Computed values

pristine cobalt (0001) substrate, Co atom (in C11H10Co2O5; bonded to 4 C, and to 4 Co of the surface) of the adsorbed product of the step CCTBA → CO* + C11H10Co2O5* (CCTBA dissociates at its Co-C bond), coverage 1.19 per nm² by PBEsol ΔSCF on r2SCAN+rVV10 geometries (remark: not checked against measurements; the product may have lower forms; about the mean of a spin-split line; less sure for a transition metal in a compound) => core-level Co 2p3/2 binding-energy shift (relative to Co bonded to 5 C and Co in gaseous CCTBA, after adding the adsorbate-free surface's work function) -2.76 eV
Mo(CO)6/GaAs(110) adsorption system with a bare substrate, coverage 0.74 per nm², intact by r2SCAN+rVV10 => E_def(surface) 0.01 eV, adsorbate contribution to the deformation energy 0.01 eV, interaction energy between the deformed adsorbate and the deformed surface -0.59 eV, E_ads,nl (nonlocal dispersion part of the adsorption energy) -0.38 eV
initially bare Mo(100), then modified (added F: 10.1 per nm²), recoil ejection of Mo from the surface, kick along the outward normal to the Mo atom, which has 9 Mo-Mo and 2 Mo-F bonds to the surface and lies 1.43 Å below the highest atom, 0.79 nm² cell at 0 K, one trajectory after a recoil of 9.609 eV by r2SCAN molecular dynamics => site-projected magnetic moment of the Mo (atomic spheres) at 119.91 fs 4.29 μB, site-projected magnetic moment of the Mo (atomic spheres) at 149.33 fs 4.38 μB, site-projected magnetic moment of the Mo (atomic spheres) at 188.56 fs 4.53 μB
monoclinic ZrO2, selenium substituting for oxygen (Se_{O}), on the O site with 3 Zr neighbours at a mean 2.09 Å, net spin 0 μB at charge +4 and 1 μB at charge +3, in a metastable form at charge +4 by DD-r2SCAN (remark: it has rearranged away from the named sites; one charge is never the lowest (negative U); such values missed their lab check) => vertical PL energy, conduction band electron captured by the defect at q = +4 1.95 eV, vertical optical transition energy for electron ionization at q = +3 5.74 eV
amorphous phase of InGaZnO4 (270 K/ps quench), O atom (bonded to 3 In and 1 Zn; 2.56 Å from the defect) at an O vacancy with one H 3.6 Å away (charge -1; as H on metal; the missing O was bonded to 2 In and 1 Ga; the metals nearest to the vacant site are Zn at 1.5 Å, In at 1.9 Å, Zn at 2.1 Å, Zn at 2.6 Å and Ga at 3.0 Å) by DFT-r2SCAN (remark: not checked against measurements; a learned potential made the glass; metals trap two of the electrons, and in HSE06 such forms are almost never as stable as charge +1; includes a lasting rearrangement of the glass; without the cell's charged background, about 0.2 eV higher per unit of positive charge; with the core hole its sign may differ) => initial-state O 1s core-level binding energy shift relative to the O average in the defect-free film 0.32 eV, O 1s BE shift (initial state only, same atom, defective minus pristine) 0.14 eV
one Se atom on free-standing graphene with a four-atom hole (one C and its three neighbours), where it lands by r2SCAN+rVV10 => highest harmonic wavenumber of the guest with the sheet frozen 311 cm^-1, harmonic frequency of the adsorbate's 2nd highest mode (frozen substrate) 295 cm^-1, 3rd highest harmonic normal-mode frequency of the guest with all host atoms frozen 110 cm^-1
La substituting for W in amorphous W36Si14N50, mean over sites by DFT-r2SCAN (remark: not checked against measurements; a learned potential made the glass) => formation energy of the substitutional atom, bulk La and W references -0.97 eV
Ga–O bond cleavage in the gallium silicate cluster model [Ga(OH)3–OSi(OH)3]⁻ by aqueous H3PO4, 3 further explicit waters, etchant at 1 mol/L, a path on which the metal first binds the new group by r2SCAN-D4/SMD//B3LYP-D4 (remark: this method missed its lab check; the metal has fewer neighbors than in many solids, so may react far more easily than its film; the metal may hold too few waters; ωB97M-V's barriers on metals are below measured ones; forms with a further bridge, which can be much lower, were left out) => ΔG‡(25 °C, largest rise from reactants or any earlier minimum) 36.3 kJ/mol, lg(k/s⁻¹) per bond from Eyring theory at 25 °C and c(etchant) = 1 mol/L 6.4
gaseous In(NCO)3, name: tris(isocyanato)indium by binary-encounter-Bethe (BEB) theory on G0W0 levels//ωB97X-D3(BJ) (remark: not checked against measurements) => ⟨σ_ion v⟩ for Maxwellian electrons at kT_e = 2 eV 1.9e-16 m³/s, ⟨σ_ion v⟩ for Maxwellian electrons at kT_e = 3 eV 1.9e-15 m³/s, ⟨σ_ion v⟩ for Maxwellian electrons at kT_e = 5 eV 1.5e-14 m³/s, ⟨σ_ion v⟩ for Maxwellian electrons at kT_e = 10 eV 9.3e-14 m³/s
amorphous form of Ga2O3, O atom (bonded to 2 Ga; 3.47 Å from the defect) at interstitial H (charge -1; as H on metal; nearest metals Ga at 1.5 Å, Ga at 2.2 Å, Ga at 2.7 Å, Ga at 2.8 Å and Ga at 2.9 Å) by DFT-r2SCAN (remark: not checked against measurements; a learned potential made the glass; usually not the lowest form at this charge; without the cell's charged background, about 0.2 eV higher per unit of positive charge; with the core hole its sign may differ) => initial-state O 1s core-level binding energy shift relative to the O average in the defect-free film -0.93 eV, O 1s BE shift (initial state only, same atom, defective minus pristine) 0.16 eV
the aqueous conversion of [Fe(CH2N5)2(H2O)4] (octahedral, quintet, ligand bound by 2 ring N) to [Fe(CH2N5)(CH3N5)(OH)(H2O)3] (octahedral, quintet, ligand bound by 2 ring N, protonated at ring N), balanced by liquid water; ligand, in any protonation state: 5-aminotetrazolate by LC-ωPBE-D3(BJ)/SMD//B3LYP-D4 with no outer waters (remark: not checked against measurements) => standard free energy change ΔG° at 25 °C 19.5 kJ/mol
amorphous HfO2 with 6.7 OH per nm², band of the Hf-O stretch of OH bonded to two Hf (one mode per cell) at the reacting site after the step O-H* + HfCl4 → O-HfCl3* + HCl, 1.2 nm² cell by r2SCAN+rVV10 (remark: one small patch, and a learned potential made the glass; the product may have lower forms) => mean bond length ⟨r⟩ of the stretching bonds 2.098 angstrom, Cartesian interatomic force constant along the bond 8.5 eV/Å²
gas-phase ligand exchange MoHCp(CO)3 + Zn(C2H5)2 → Mo(C2H5)Cp(CO)3 + ZnH(C2H5) by transition-state theory with Eckart tunneling on ωB97M-V//ωB97X-D3(BJ) (remark: not checked against measurements; a lower saddle may exist) => log10 k at 100 °C (high-pressure limit, k in cm³ molecule⁻¹ s⁻¹) -43.2, log10 k at 200 °C (high-pressure limit, k in cm³ molecule⁻¹ s⁻¹) -37.4, log10 k at 300 °C (high-pressure limit, k in cm³ molecule⁻¹ s⁻¹) -33.7, log10 k at 400 °C (high-pressure limit, k in cm³ molecule⁻¹ s⁻¹) -31.0
amorphous oxide of In and Ga in the atomic ratio 1:5, O atom (of those within 4 Å) whose 1s level changes most at an O vacancy (charge +2) by r2SCAN ΔSCF (remark: not checked against measurements; a learned potential made the glass; without the cell's charged background, about 0.2 eV higher per unit of positive charge; some sites aren't minima in HSE06; most sites include a lasting rearrangement of the glass) => average O 1s chemical shift from the mean oxygen binding energy in the defect-free film (38 sites) 0.41 eV, XPS binding-energy shift of O 1s from the oxygen average in the defect-free film (lowest value among 38 sites) -1.08 eV, E_b(O 1s, highest of 38 sites) − E_b(O 1s, defect-free film mean) 1.31 eV, site-averaged O 1s CLS in 2-fold gallium coordination (4 sites, site BE minus mean O BE in the defect-free film) -0.87 eV, site-averaged O 1s CLS in 3-fold gallium coordination (20 sites, site BE minus mean O BE in the defect-free film) 0.76 eV, mean O 1s binding-energy shift of the 4 sites coordinated by 2 In and 2 Ga, referenced to the mean for O in the defect-free film 0.67 eV
reaction Cu(C2H4)* → Cu* + C2H4* on Al/Cu-terminated η2-CuAl(001) (axes b < c < a) by harmonic transition-state theory on RPBE//rev-vdW-DF2 => lg(k_fwd/s⁻¹) at 200 °C 6.4, lg(k_fwd/s⁻¹) at 300 °C 7.5, lg(k_fwd/s⁻¹) at 400 °C 8.2, log10 of the reverse rate constant in s⁻¹ at 300 °C, per site at unit coverages 5.9
SiGe (F-43m) with V on 3.12% of the Ge sites (7.3×10²⁰ cm⁻³), ordered alloy, periodic array of neutral dopants, at the undoped r2SCAN lattice, no spin-orbit coupling by HSE06 on r2SCAN geometries (remark: not checked against measurements; unreliable, as the coarse k-mesh may polarize the carriers falsely) => supercell magnetic moment per dopant atom 3 μB, local magnetic moment of V 2.22 μB, contribution of V's neighbours to the magnetic moment -0.08 μB
Fe ad-cluster of 4 atoms on a freestanding MoS2 sheet one layer thick, lacking one in 16 of its top S atoms, lowest form found, unreacted with the surface by rev-vdW-DF2 (remark: the same calculation in r2SCAN+rVV10 missed its lab check; rests on an intact structure that is metastable against reacting with the surface) => E/atom above the bulk metal 1.44 eV, per-atom atomization energy of the supported cluster, to free atoms and the bare surface 3.59 eV
CH3CH(CH3)N(ads) → CH3C(CH3)N(ads) + H(ads) on Al-terminated Ni2Al3(10-11) by rev-vdW-DF2 (remark: not checked against measurements) => ΔE_r (each adsorbed species calculated separately) 0.11 eV
TaSi2 (space group P6222), C40 structure, in tension along [0001], other stresses relaxed by DFT-PBEsol (remark: the same calculation in r2SCAN missed its lab check; in r2SCAN an instability sets in before the peak) => ideal strength in tension (first peak of the true stress vs. strain curve) 37.8 GPa
thermal ALD of Ni on Ni(111) from Ni(dmap)2, then CH3CH2I, then H2, doses: 10 Pa for 2 s then 100 Pa for 10 s then 100 Pa for 10 s, with 5 s purges, dmap: 1-dimethylamino-2-propoxide by a mean-field microkinetic model on optB88-vdW//rev-vdW-DF2 (worse than guessing on published processes) (remark: this model missed its lab check; the model has no sink for the precursor's carbon, so any that stays limits growth; self-limited growth) => net Ni atom uptake per ALD cycle at 300 °C 18 atoms/nm²
pristine AlN(10-10), reaction NH2N(CH3)2(g) → NH2* + N(CH3)2* (dissociative adsorption; NH2 goes to the N atom and N(CH3)2 to the Al atom) at two top atoms that face each other across a trough (bare Al and bare N), 1.23 nm² cell by RPBE//r2SCAN+rVV10 (remark: not checked against measurements) => E(pre-reaction complex) − E(surface) − E(gas-phase reactant) -1.57 eV, reaction energy ΔE_r with respect to the isolated reactants -0.05 eV
C on Ga's site with added H near the interface of Al2O3 on cation-terminated In0.5Ga0.5As(001), 2.9 Å into the In0.5Ga0.5As from interface 1, the upper cation-terminated (001) face of In0.5Ga0.5As against Al2O3 by TASK (remark: one site in one model; one charge is only metastable; includes a wider rearrangement of the stack; the defect moves or rebonds away from this site; the same calculation in HSE06 missed its lab check) => +2/0 CTL relative to the In0.5Ga0.5As VBM -0.12 eV, +1/0 CTL relative to the In0.5Ga0.5As VBM -0.72 eV, 0/-1 CTL relative to the In0.5Ga0.5As VBM 2.13 eV, 0/-2 CTL relative to the In0.5Ga0.5As VBM 1.42 eV
α-cristobalite SiO2 (101) with silanol number α_OH = 4.9 nm⁻² (single silanols), F atom (in F4W; bonded to W; accepting an H bond from O; one of 2 alike) of the adsorbed product of the step O-H* + O-WF5* → (O)2WF4* + HF (earlier: WF6 binds at O-H and loses F as HF), coverage 0.61 per nm² by PBEsol ΔSCF on r2SCAN+rVV10 geometries (remark: its lab check passed, but had no case like this; the product may have lower forms; less sure, as electrons probably drifted into a level that the hole pulls down) => F 1s core-level binding energy (CLBE, from the surface's pre-adsorption vacuum level, aligned to one measured peak) 691.82 eV
α-Al2O3 (space group R-3c), Y on Al's site next to Zr on Al's site, charge 0, spin 1/2, about C3 symmetry, nucleus: Al with 6 O at 1.84 to 2.01 Å, 3.52 Å from the atom with the most spin, mean of 3 alike by r2SCAN on HSE06 geometries => ²⁷Al nuclear quadrupole coupling constant (NQCC) -4.34 MHz, net spin within the atom's Voronoi cell 0.001 electrons
F2 on fluorinated r-SnO2(110) with terminal and bridging F densities of 4.7 and 4.7 nm⁻², coverage 0.78 per nm², intact by r2SCAN+rVV10 => nearest nonbonded approach of adsorbate F to surface Sn 3.49 angstrom, largest Δd(F-F) on adsorption 0.005 angstrom
ordered AlSb0.75As0.25 (space group P-43m), zinc at an interstitial site (Zn_{i}), an ordered alloy by r2SCAN+rVV10 with HSE06 band edges (remark: a charge may not be stable; a lower state may be missing; spin-orbit coupling matters here, and is left out) => (2+/1+) level relative to the valence band maximum 0.24 eV, (2+/1+) level's depth below the conduction band minimum 1.19 eV
amorphous indium gallium zinc oxide with an atomic ratio of In:Ga:Zn = 1:4:1, O atom (bonded to 2 Ga and 1 Zn at 1.82 to 1.95 Å), defect-free, quenched sample 4 by r2SCAN with semicore states (remark: such values missed their lab check; a learned potential made the glass) => C_Q (e²qQ/h) of ¹⁷O 4.73 MHz
amorphous form of In2O3, O atom (bonded to 4 In; 3.19 Å from the defect) at interstitial H (charge -1; as a hydroxyl; nearest metals In at 2.5 Å, In at 2.6 Å, In at 2.7 Å, In at 2.8 Å and In at 2.9 Å) by DFT-r2SCAN (remark: such values missed their lab check; a learned potential made the glass; it may ionize in a larger cell; metals trap two of the electrons, and in HSE06 such forms are almost never as stable as charge +1; includes a lasting rearrangement of the glass) => C_Q (e²qQ/h) of ¹⁷O 1.23 MHz, EFG tensor asymmetry 0.70
HfS2 (space group P-3m1), decohesion between adjacent (10-10) planes, 1T polytype, cut between atomic planes 1.05 Å apart, with S outermost on both sides by optB88-vdW on rescaled r2SCAN+rVV10 geometries (remark: not checked against measurements) => unrelaxed work of separation (both surfaces combined) 2.17 J/m², peak traction for rigid separation, estimated at the r2SCAN+rVV10 peak opening 14.7 GPa
HF2⁻-mediated Hf–O bond scission in the HfO2 model cluster Hf(OH)3-OHf(OH)3 in water, 6 further explicit waters, etchant at 1 mol/L, a path on which the metal first binds the new group by PBE0-D3(BJ)/SMD//B3LYP-D4 (remark: this method missed its lab check; the change with temperature is unreliable; the metal has fewer neighbors than in many solids, so may react far more easily than its film; the metal may hold too few waters; ωB97M-V's barriers on metals are below measured ones; forms with a further bridge, which can be much lower, were left out) => lg(k/s⁻¹) per bond from Eyring theory at 80 °C and c(etchant) = 1 mol/L 4.1
NbB2 (space group P6/mmm), one added atom of beryllium, having taken the site of one B, which it pushed off by DFT-r2SCAN => local magnetic moment on Be 0 μB, V_rel 12.9 Å³, shortest Be-B interatomic distance 1.89 angstrom
amorphous indium gallium zinc oxide with an atomic ratio of In:Ga:Zn = 10:1:1, O atom (bonded to 3 In and 1 Zn at 2.03 to 2.28 Å), defect-free, quenched sample 6 by LAK on r2SCAN geometries (remark: such values missed their lab check; a learned potential made the glass) => C_Q (e²qQ/h) of ¹⁷O -2.67 MHz